DFT results

Q: What does non-spin-polarized r2SCAN+rVV10//rev-vdW-DF2 give for the elementary step *SiF → *F + *Si on Mo(110) (remark: the same calculation in rev-vdW-DF2 missed its lab check; these minima needn't be the lowest)?
A: The Ea (forward, from the last local minimum before the TS) is 1.199 eV and the reverse activation barrier from the local minimum immediately after the transition state is 1.026 eV.

Q: What does HSE give for Y at the Si position in 4H-SiC (4H, Si(k) site, q = -1) (remark: from a small supercell, whose images affect the defect strongly)?
A: The Y-C bond length (3 nearest C atoms) is 2.18 Å, the Y–C bond-stretching force constant (3 nearest C neighbours) is 13.2 eV/Å², the Y–C distance (4th nearest C atom) is 2.22 Å and the spring constant along the line from yttrium to the 4th closest carbon atom is 11.2 eV/Å².

Q: What does B2GP-PLYP-D3(BJ)//ωB97X-D3(BJ) give for the gas-phase dissociative ionization e⁻ + SnH3(vinyl) → SnH2(vinyl)⁺ + H + 2 e⁻ (remark: not checked against measurements)?
A: The thermochemical onset at 0 K is 10.05 eV.

Q: What does HSE give for Mg at the Hf position paired with a missing O atom in monoclinic HfO2 (#14) (charge +1, spin 1/2, on the O site with 3 Hf at a mean 2.08 Å, about C1 symmetry, nucleus: Mg with 6 O at 2.07 to 2.18 Å, part of the defect, 2.18 Å from the atom with the most spin) (remark: this charge is never the stable one; the isotropic part lacks core polarization)?
A: The smallest-magnitude principal value of the ²⁵Mg hyperfine tensor is 1.80 MHz, the ²⁵Mg principal hyperfine coupling constant of intermediate magnitude is 2.77 MHz and the magnesium-25 hyperfine interaction along the principal axis of strongest coupling is 2.83 MHz.

Task: estimate the rev-vdW-DF2 result for Ru(chd) adsorbed on Ru(0001) (chd: 1,3-cyclohexadiene).
Answer: shortest bond between an Ru atom of the adsorbate and an Ru atom of the surface 2.36 Å, maximum Ru–C bond distance in the adsorbate 2.23 Å and maximum C–C bond distance in the adsorbate 1.55 Å

Task: estimate the TASK result for an O vacancy near the interface of HfO2/SiO2 on Si(001) (3.5 Å into the amorphous HfO2 from interface 2, the first interface of SiO2 with HfO2, at a site bonded to 3 Hf) (remark: one site in one model; a metastable level in HSE06; the glass itself may hold the carrier; a nearby site is lower; a lower state of another sort isn't counted; the same calculation in HSE06 missed its lab check).
Answer: thermodynamic transition level ε(+1/0) relative to the Si valence band maximum 0.71 eV

Task: estimate the HSE06 on r2SCAN geometries result for a hydroxyl's H at interstitial H (charge -1; with two electrons trapped on metals) in amorphous In-Ga-Zn oxide (In:Ga:Zn = 2:3:1) (remark: such values missed their lab check, which had only other elements; a learned potential made the glass; some sites may ionize in a larger cell; some sites include a lasting rearrangement of the glass; most sites are probably less stable than at charge +1).
Answer: magnitude of the ²H NQCC C_Q, 8-site average 0.215 MHz, min abs(C_Q) for ²H over 8 sites 0.180 MHz, maximum magnitude of the ²H quadrupolar coupling constant C_Q over 8 sites 0.282 MHz and standard deviation (1σ) of the magnitude of the ²H quadrupolar coupling constant C_Q over 8 sites 0.031 MHz

Q: What does r2SCAN+SOC + Boltzmann transport with a constant mean free path give for ZrBe2 (#191) (crystal structure from r2SCAN) (remark: the same calculation in r2SCAN missed its lab check; the lattice has imaginary phonons at 295 K in one or more functionals)?
A: The 1/(e·abs(mean RH)) at 295 K is 4.32 ×10²² cm⁻³ and the Hall mobility μH at 295 K per nanometer of mean free path is 1.48 cm2/V·s.

Q: What does ωB97X-D3(BJ) give for gaseous SnHBr2 (name: dibromohydridotin)?
A: The r(Sn-H) is 1.724 Å, the Sn(center)–Br(ligand) distance is 2.463 Å, the angle Br-Sn-Br is 106 deg and the ∠Br–Sn–H is 107 deg.

Q: What does B3LYP-D4/C-PCM with no outer waters give for aqueous [Ru(CH3N5)(OH)2(H2O)3]⁺ (octahedral, doublet, ligand bound by 1 ring N, protonated at ring N; ligand, in any protonation state: 5-aminotetrazolate)?
A: The bond distance from Ru to the endocyclic N atom of the ligand is 2.039 Å, the shortest distance from Ru to a coordinated hydroxide oxygen is 1.942 Å, the maximum Ru–OH bond distance is 1.960 Å, the shortest Ru–O(water) distance is 2.149 Å and the longest Ru–O(aqua) distance is 2.157 Å.

Q: What does r2SCAN+rVV10 give for polar orthorhombic (Pca21) HfO2 with Gd on 12.5% of the cation sites and Nb on 12.5% of the cation sites (stress-free cell, one SQS of composition Hf24Gd4Nb4O64, uniform +P to -P reversal, polar ↔ spacer layers) (remark: not checked against measurements)?
A: The switching barrier Eb is 43.0 meV per formula unit, the ΔE(reversed − initial), same dopant site occupancy is -8.4 meV per formula unit and the Psp (half the switching charge along c) is 52.6 μC/cm².

Task: estimate the r2SCAN+rVV10 result for the band of the C-H stretch of CH3 bonded to N (the lower in wavenumber of 2 such; one mode per cell) at the reacting site after the step N-H* + Hf(NEtMe)4 → N-Hf(NEtMe)3* + HNEtMe on SiO2(101) (α-cristobalite, 4.9 NH2/nm²) (1.6 nm² surface cell) (remark: not checked against measurements; one of several forms of this termination; the product may have lower forms).
Answer: infrared intensity per cell for polarization perpendicular to the surface 46 km/mol